compound, system, theory, remark, surface-normal component of the infrared intensity per cell [km/mol]
α-cristobalite SiO₂(101) surface with 4.9 single silanol groups per nm², "band of the bend of OH bonded to Si (mixed with the Si-O stretch of OH bonded to Si; motion of the slab's own bonds; the lower in wavenumber of 2 such; one mode per cell) at the reacting site before the step In-O-H* + HfCl4 → In-O-HfCl3* + HCl (earlier: InMe3 binds at O-H and loses Me as CH4, then H2O replaces the grafted group's Me with OH, releasing CH4 (twice)), 1.6 nm² surface cell", PBEsol, not checked against measurements, 13